Computed values

Si(CH₂Cl)(OH)₂–OSiH₃ in an aqueous environment (before any attack on the bond shown by the dash) was studied in B3LYP-D4/C-PCM, where its Si–O(leaving group) distance equals 1.624 Å. Within ωB97X-D3(BJ), the transition state of the gas-phase reaction MoO2Br2 + Si(OCH3)(OSiH3)3 → MoO(OSi(OSiH3)3)(CH3O)Br2 (singlet path; second reactant: a molecular model of a methoxy group; surface modeled: silica) is found to have a breaking Si–O bond length of 1.80 Å, a bond order (Mayer) of the Si–O bond undergoing cleavage of 0.72, a Mo-O distance (forming bond) of 2.11 Å, a Mayer bond order (MBO) of the Mo–O bond being formed of 0.43, a Si-O distance (forming bond) of 1.89 Å and a Mayer bond order (MBO) of the Si–O bond being formed of 0.57. aqueous Si((CH2)3NH2)(OH)2-OSiH3 (before any attack on the bond shown by the dash) was studied in B3LYP-D4/C-PCM, where its Si–O(leaving group) distance equals 1.643 Å. Within B3LYP-D4/C-PCM, aqueous Si(CH3)2(OH)-OSi(OH)3 (before any attack on the bond shown by the dash) is found to have a Si–O(leaving group) distance of 1.662 Å. Within B3LYP-D4/C-PCM, the first transition state in the aqueous cleavage of the Si-O bond of SiH(OSiH3)2-OSiH3 (a cluster model of hydrogen silsesquioxane) by OH⁻ (3 further explicit waters, etchant at 1 mol/L, associative path; at this point: Si-O forms and H transfer) is found to have a Si–O(leaving group) distance of 1.645 Å, a magnitude of the imaginary frequency ν‡ of 791 cm-1, a Si-O distance (forming bond) of 2.853 Å and an attack angle relative to the bond to the leaving group of 172 degrees. the first intermediate in the aqueous cleavage of the Si-O bond of SiH2(OH)-OSiH3 (a cluster model of hydrogen silsesquioxane) by HF (3 further explicit waters, etchant at 1 mol/L, associative path; at this point: adduct) was studied in B3LYP-D4/C-PCM, where its Si–O(leaving group) distance equals 1.795 Å, its interatomic distance between Si and F in the new bond equals 1.759 Å and its new bond–leaving group bond angle equals 179 degrees. the third transition state in the aqueous cleavage of the Si-O bond of Si(OSiH3)3-OH (a cluster model of SiO2) by HF with HCl (3 further explicit waters, etchant at 1 mol/L, its parts already together, associative path; at this point: H transfer) was studied in B3LYP-D4/C-PCM, where its Si–O(leaving group) distance equals 1.691 Å and its magnitude of the imaginary frequency ν‡ equals 418 cm-1. Within B3LYP-D4/C-PCM, TS2 for cleavage of the Si–O bond of the SiO₂ model cluster Si(OH)₂F-OSiH₃ by HF in water (no further explicit waters, etchant at 1 mol/L, associative path; at this point: H transfer) is found to have a Si–O(leaving group) distance of 1.832 Å and a magnitude of the imaginary frequency ν‡ of 1396 cm-1.